First-principles data

compound, symmetry, method, B0 [GPa]
Pt3Te4S2, "R3, No. 146", PET-OMat-S (machine-learned potential), 43